Calculated properties

With r2SCAN+D4, we obtain for CuAsF5 [C2/c, monoclinic] (remark: not the ground state) a largest on-site spin moment of 0.788 μ_B. Calculations on a substitutional aluminum impurity at the germanium site in Sc4GeS2 [P2_1/m, monoclinic] (1 in 4) with HSE06 hybrid DFT yield a near-Fermi-level density of states (DOS, window half-width ≈ 0.4 eV) of 0.465 states/eV per atom. Calculations on a substitutional hafnium impurity at the indium site in AuIn2 [Fm-3m, cubic] (3.12% Hf) with HSE06 hybrid DFT (remark: doubtful) yield a near-Fermi-level density of states (DOS, window half-width ≈ 0.4 eV) of 0.260 states/eV per atom. With CAM-B3LYP, we obtain for N substituting for O in CsRbSn2O3 [R-3m] (1 in 12) a calculated gap between the highest occupied and lowest unoccupied levels of 3.271 eV, a total spin moment per cell of 1 μ_B and a largest on-site spin moment of 0.351 μ_B. With DFT (PBEsol), we obtain for Gd2BiO2 [I4/mmm, tetragonal] a near-Fermi-level density of states (DOS, window half-width ≈ 0.4 eV) of 0.148 states/eV per atom, a spin polarization near EF of -15.48 % and a largest on-site spin moment of 6.748 μ_B. With DFT (PBEsol), we obtain for a (11-20)-oriented film of Hf4Sb2AsP (about 8 Å thick, with B for the outermost P) a work function Φ of 4.2 eV. Calculations on a substitutional bromine impurity at the tellurium site (site 3 of 3) in La6GeTe5 [C2/m, monoclinic] (1 in 15) with r2SCAN meta-GGA yield a unit cell dimension a of 7.895 Å, a cell length b of 13.71 Å, a unit cell dimension c of 7.917 Å, an avg. dopant–NN distance (6 neighbors) of 3.334 Å and a change in cell volume per atom of -0.562 %. Calculations on the neutral potassium self-interstitial in KAlS2 [C2, monoclinic] (32-atom cell) with r2SCAN meta-GGA yield a maximum host-atom displacement Δr_max of 1.431 Å. With HSE06 hybrid DFT, we obtain for AlIn8As9 [Cm, monoclinic] (close pair) a minimum distance between the two aluminum atoms of 4.210 Å. With DFT (PBEsol), we obtain for Cr substituting for Ti in half-Heusler TiPtGe [F-43m] (25% Cr) a total spin moment per cell of 2 μ_B and a largest on-site spin moment of 2.501 μ_B. With DFT-LDA, we obtain for a substitutional oxygen impurity at the carbon site in Si3C [P-6m2, hexagonal] (1 in 8) a substitution energy of -2.2 eV. Calculations on H3CuZnO3Cl [P2_1/m, monoclinic] with r2SCAN+D3(BJ) yield a largest on-site spin moment of 0.698 μ_B. With HSE06 hybrid DFT, we obtain for a (0 1 0) slab of AuSn4Sb3 [Pmn2_1, orthorhombic] (8.0 Å film) a calculated smallest valence-to-conduction band gap at the same k-point of 0.769 eV. Calculations on a (0 1 0) slab of Pb3CdSSe3 [Cm, monoclinic] (6.3 Å film) with DFT (PBEsol) yield a CBM depth below vacuum of 4.2 eV. Calculations on Zr3Ge [I-4] with r2SCAN+rVV10 yield a near-Fermi-level density of states (DOS, window half-width ≈ 0.4 eV) of 0.915 states/eV per atom. With r2SCAN+D3(BJ)+SOC, we obtain for a (11-20) slab of MgCd3Se3Te [P3m1, trigonal] (10.9 Å film) (remark: doubtful: it includes the strain energy of another functional's geometry) a surface formation energy of 0.4 J/m2. Measurements on Ti3Au (Pm-3n) find a = 5.089 Å (A15). With r2SCAN meta-GGA, we obtain for β-Ti3Au [Pm-3n, cubic] a unit cell dimension a of 5.087 Å. With r2SCAN meta-GGA, we obtain for Co3PtNi3 [P6_3/m, hexagonal] a net spin moment of 1.2 μB per atom. Calculations on a (1 0 0) slab of TlHF2 [I4/mcm, tetragonal] (8.8 Å film) with HSE06 hybrid DFT yield a calculated smallest valence-to-conduction band gap at the same k-point of 4.950 eV. Calculations on Ti3Ir [Fm-3m] with rev-vdW-DF2 yield a near-Fermi-level density of states (DOS, window half-width ≈ 0.2 eV) of 1.532 states/eV per atom and an average band velocity magnitude at EF of 3.147 10⁵ m/s. With DFT (PBEsol), we obtain for a neutral lanthanum monovacancy (8-fold site) in La2CoGe2 [C2/m, monoclinic] (30-atom cell) a near-Fermi-level density of states (DOS, window half-width ≈ 0.4 eV) of 0.894 states/eV per atom. Calculations on a (1 0 0) slab of In3B2PAs4 [Imm2, orthorhombic] (3.8 Å film) with HSE06 hybrid DFT yield an ionization energy of 4.5 eV. With HSE06 hybrid DFT, we obtain for a (110)-oriented film of PtAg (about 8 Å thick ({100} on the underlying cubic axes)) a work function Φ of 4.8 eV. With r2SCAN+SOC, we obtain for the (010) surface of Zr2Ta3Si4 [P21/c] (10.2 Å film) a work function Φ of 3.6 eV.